Calculated properties

low-density non-crystalline InGaZnO4 (mass density 5.53 g/cm³), O atom (bonded to 2 Ga and 1 Zn; 2.48 Å from the defect) at an O vacancy holding one H (charge +1; as H on metal; the missing O was bonded to 3 Ga and 1 Zn; nearest metals Ga at 2.1 Å, Zn at 2.2 Å, Ga at 2.4 Å, Ga at 2.5 Å and Ga at 3.1 Å) by r2SCAN (remark: not checked against measurements; a learned potential made the glass; the structure isn't a minimum in HSE06; without the cell's charged background, about 0.2 eV higher per unit of positive charge; with the core hole its sign may differ) → ΔEB(O 1s, initial state) with respect to the pristine-film O average 0.32 eV, initial-state ΔBE(O 1s) vs. the same atom without the defect 0.50 eV